Computed values

Q: What does r2SCAN+rVV10 give for cubic CsBr(110) with a face-centered cubic Ag(110) overlayer, lattice match 2?
A: The minimum atom–atom distance between film and substrate is 2.95 Å and the interface dipole potential is 1.35 eV.

Task: estimate the r2SCAN+rVV10 result for monoclinic SrSiO<sub>3</sub>(10-1) with a tetragonal TiSb<sub>2</sub>(110) overlayer.
Answer: minimum atom–atom distance between film and substrate 1.89 Å and interface dipole potential 1.35 eV

Q: What does r2SCAN+rVV10 give for P3121 GaPO4(10-12) on P3121 GeO2(10-11)?
A: The minimum atom–atom distance between film and substrate is 1.77 Å.

Q: What does r2SCAN+rVV10 give for monoclinic HfO<sub>2</sub>(10-1) with an orthorhombic HfSi(210) overlayer?
A: The minimum atom–atom distance between film and substrate is 2.03 Å and the interface dipole potential is 0.485 eV.

Q: What does r2SCAN+rVV10 give for fluorite-type HgF<sub>2</sub>(111) with a hexagonal Co(0001) overlayer?
A: The minimum atom–atom distance between film and substrate is 2.02 Å and the interface dipole potential is -1.38 eV.

Q: What does r2SCAN+rVV10 give for hexagonal AlN(11-20) with a cubic LaCd(111) overlayer?
A: The minimum atom–atom distance between film and substrate is 2.21 Å and the interface dipole potential is -1.42 eV.

Task: estimate the r2SCAN+rVV10 result for cubic BAs(100) with a cubic LaPd<sub>3</sub>(100) overlayer, lattice match 4.
Answer: minimum atom–atom distance between film and substrate 2.18 Å

Task: estimate the r2SCAN+rVV10 result for cubic SrTiO<sub>3</sub>(110) with a cubic SrTl(110) overlayer.
Answer: minimum atom–atom distance between film and substrate 2.49 Å and interface dipole potential -0.809 eV